{"formula": "OsAl", "sg": "Pm-3m", "case": "Os_i, in an open site, not as a dumbbell, lowest such form found", "xc": "RPBE + dilute-defect thermodynamics with r2SCAN vibrations", "remark": "not checked against measurements; uses lower magnetic states in which it wasn't relaxed", "log10 c_eq (per lattice site) at 400 °C, stoichiometric composition": -39.3, "log10 of the equilibrium defect site fraction (per lattice site) at 400 °C, 0.2 at.% Al excess": -41.3, "log10 of the equilibrium defect site fraction (per lattice site) at 400 °C, 0.2 at.% Os excess": -37.4}
{"formula": "NiAl", "sg": "Pm-3m", "case": "Al on Ni's site", "xc": "RPBE + dilute-defect thermodynamics with r2SCAN vibrations", "remark": "not checked against measurements", "log10 c_eq (per lattice site) at 400 °C, stoichiometric composition": -13.4, "log10 of the equilibrium defect site fraction (per lattice site) at 400 °C, 0.2 at.% Al excess": -8.4, "log10 of the equilibrium defect site fraction (per lattice site) at 400 °C, 0.2 at.% Ni excess": -15.9}
{"formula": "Ta2Si", "sg": "I4/mcm", "case": "interstitial Si, in an open site, not as a dumbbell, lowest such form found", "xc": "r2SCAN + dilute-defect thermodynamics with r2SCAN vibrations", "remark": "not checked against measurements", "log10 c_eq (per lattice site) at 400 °C, stoichiometric composition": -38.4, "log10 of the equilibrium defect site fraction (per lattice site) at 400 °C, 0.2 at.% Si excess": -27.5, "log10 of the equilibrium defect site fraction (per lattice site) at 400 °C, 0.2 at.% Ta excess": -53.2}
{"formula": "pentamolybdenum trisilicide (Mo5Si3)", "sg": "I4/mcm", "case": "Si_Mo, site of multiplicity 16 and symmetry m..", "xc": "PBEsol + dilute-defect thermodynamics with r2SCAN vibrations", "remark": "not checked against measurements", "log10 c_eq (per lattice site) at 400 °C, stoichiometric composition": -14.1, "log10 of the equilibrium defect site fraction (per lattice site) at 400 °C, 0.2 at.% Mo excess": -20.3, "log10 of the equilibrium defect site fraction (per lattice site) at 400 °C, 0.2 at.% Si excess": -7.7}
{"formula": "Al2Lu", "sg": "Fd-3m", "case": "Lu on Al's site paired with interstitial Al, lowest such form found", "xc": "PBEsol + dilute-defect thermodynamics with r2SCAN vibrations", "remark": "not checked against measurements", "log10 c_eq (per lattice site) at 400 °C, stoichiometric composition": -30.4, "log10 of the equilibrium defect site fraction (per lattice site) at 400 °C, 0.2 at.% Al excess": -35.3, "log10 of the equilibrium defect site fraction (per lattice site) at 400 °C, 0.2 at.% Lu excess": -25.5}
{"formula": "dinickel silicide (Ni2Si)", "sg": "Pnma", "case": "V_Si", "xc": "PBEsol + dilute-defect thermodynamics with r2SCAN vibrations", "remark": "the same calculation in r2SCAN missed its lab check on diffusion in compounds", "log10 c_eq (per lattice site) at 400 °C, stoichiometric composition": -9.5, "log10 of the equilibrium defect site fraction (per lattice site) at 400 °C, 0.2 at.% Ni excess": -6.3, "log10 of the equilibrium defect site fraction (per lattice site) at 400 °C, 0.2 at.% Si excess": -18.2}
{"formula": "Cu3Al", "sg": "Pmmn", "case": "Al_Cu, site of multiplicity 4 and symmetry m.., with the a axis shorter than b", "xc": "RPBE + dilute-defect thermodynamics with r2SCAN vibrations", "remark": "not checked against measurements", "log10 c_eq (per lattice site) at 400 °C, stoichiometric composition": -2.8, "log10 of the equilibrium defect site fraction (per lattice site) at 400 °C, 0.2 at.% Al excess": -2.6, "log10 of the equilibrium defect site fraction (per lattice site) at 400 °C, 0.2 at.% Cu excess": -3.0}
{"formula": "Ni3Si", "sg": "Pm-3m", "case": "Si on Ni's site paired with interstitial Ni, lowest such form found", "xc": "r2SCAN + dilute-defect thermodynamics with r2SCAN vibrations", "remark": "not checked against measurements; uses lower magnetic states in which it wasn't relaxed", "log10 c_eq (per lattice site) at 400 °C, stoichiometric composition": -26.8, "log10 of the equilibrium defect site fraction (per lattice site) at 400 °C, 0.2 at.% Ni excess": -30.0, "log10 of the equilibrium defect site fraction (per lattice site) at 400 °C, 0.2 at.% Si excess": -23.6}
{"formula": "Al3Li", "sg": "Pm-3m", "case": "Li_i, in an open site, not as a dumbbell, lowest such form found", "xc": "r2SCAN + dilute-defect thermodynamics with r2SCAN vibrations", "remark": "not checked against measurements", "log10 c_eq (per lattice site) at 400 °C, stoichiometric composition": -15.9, "log10 of the equilibrium defect site fraction (per lattice site) at 400 °C, 0.2 at.% Al excess": -15.9, "log10 of the equilibrium defect site fraction (per lattice site) at 400 °C, 0.2 at.% Li excess": -15.8}
{"formula": "ScAl", "sg": "Pm-3m", "case": "interstitial Al, Al-Al dumbbell on Al's site, oriented about ⟨1-10⟩", "xc": "PBEsol + dilute-defect thermodynamics with r2SCAN vibrations", "remark": "not checked against measurements", "log10 c_eq (per lattice site) at 400 °C, stoichiometric composition": -21.9, "log10 of the equilibrium defect site fraction (per lattice site) at 400 °C, 0.2 at.% Al excess": -20.1, "log10 of the equilibrium defect site fraction (per lattice site) at 400 °C, 0.2 at.% Sc excess": -23.7}
{"formula": "Al4Ca", "sg": "I4/mmm", "case": "Ca_Al, site of multiplicity 4 and symmetry 4mm", "xc": "PBEsol + dilute-defect thermodynamics with r2SCAN vibrations", "remark": "not checked against measurements", "log10 c_eq (per lattice site) at 400 °C, stoichiometric composition": -22.8, "log10 of the equilibrium defect site fraction (per lattice site) at 400 °C, 0.2 at.% Al excess": -25.0, "log10 of the equilibrium defect site fraction (per lattice site) at 400 °C, 0.2 at.% Ca excess": -12.0}